amorphous InGaZnO4 (cooled at 3 K/ps), O atom (bonded to 1 Ga and 2 Zn; 2.74 Å from the defect) at an O vacancy holding one H (charge +1; as H on metal; the missing O was bonded to 2 Ga and 1 Zn; nearest metals Ga at 1.8 Å, Ga at 2.0 Å, Zn at 2.7 Å, Zn at 2.9 Å and Zn at 3.2 Å) by r2SCAN (remark: not checked against measurements; a learned potential made the glass; without the cell's charged background, about 0.2 eV higher per unit of positive charge; with the core hole its sign may differ) -> initial-state contribution to the O 1s binding energy shift from the average over O atoms in the defect-free film -0.07 eV, initial-state contribution to the O 1s binding energy shift, referenced to the same atom with no defect present 0.20 eV